Calculated properties

formula & case & method & remark & result \\
\hline
hydroxylated monoclinic HfO2(-111), with 2.3 terminal OH and 2.3 bridging OH per nm² & Cl atom (in Cl3Zr; bonded to Zr, and to Hf of the surface; Cl-Zr 2.53 Å, Cl-surface Hf 2.69 Å) of the adsorbed product of the step O-H* + ZrCl4 → O-ZrCl3* + HCl, coverage 0.76 per nm² & PBEsol ΔSCF on r2SCAN+rVV10 geometries & not checked against measurements; the product may have lower forms & Cl 2p3/2 XPS chemical shift referenced to the Cl atom bonded to Zr in the free ZrCl₄ molecule -2.14 eV \\
Pt adatom on suspended graphene with a 5-7 tilt grain boundary (misorientation angle 21.8°) & at the transition state for passing through & r2SCAN+rVV10 & - & absolute out-of-plane displacement from the sheet mid-plane 0.15 angstrom; Bader effective charge of Pt, positive for electron loss 0.55 e; nearest-neighbour Pt–C distance 1.93 angstrom; deformation energy of the sheet 11.89 eV \\